Ag2HfCl6, lead on the silver site (Pb_Ag) in a sheet, 1 in 8 by DFT (r2SCAN) -> work function 3.85 eV
PdAg3 (P63/mmc), (10-11) surface, 10.1 Å film by hybrid DFT (HSE06) -> work function 4.34 eV